{"compound": "Li2Mg2SiTe", "space_group": "No. 166", "method": "DFT-r2SCAN", "volume [Å3/atom]": 22}
{"compound": "Mg5Tl2Ga", "space_group": "No. 140", "method": "r2SCAN, for the best-conducting or the mean polarisation", "lowest plasmon energy for the electric field along the most conductive direction or averaged over directions [eV]": 11.24}
{"compound": "CaB2O4", "space_group": "No. 4", "method": "DFT-r2SCAN", "rigidity modulus [GPa]": 111, "elastic modulus [GPa]": 274}
{"compound": "ZnTcO3", "space_group": "No. 161", "system": "temperature: 300", "method": "Boltzmann equation in r2SCAN", "mean phonon Γ/ω (r2SCAN, 300 K) [%]": 3.1, "wave-like tunneling fraction of the lattice thermal conductivity at 300 K from the Boltzmann transport equation with r2SCAN [%]": 9.86}
{"compound": "TiV2", "space_group": "No. 191", "method": "DFT-r2SCAN", "enthalpy of formation [eV atom⁻¹]": 0.1}
{"compound": "LiIn3GaP3TeS", "space_group": "No. 3", "method": "r2SCAN+rVV10", "density [g/cm^3]": 4.51, "E_hull (compound itself excluded from the hull) [meV per atom]": 22, "cohesion energy [eV atom⁻¹]": 3.48}
{"compound": "NaHoF4", "space_group": "P4/nbm", "method": "r2SCAN0, of the electrons alone, at long wavelengths", "linear birefringence": 0.050, "refractive index": 1.435, "observed": "NaHoF4 (hexagonal, P-6): refractive index 1.51 (along c)"}
{"compound": "half-Heusler YPdBi", "method": "DFT-r2SCAN", "density [g/cm^3]": 8.98, "cohesion energy [eV atom⁻¹]": 4.55}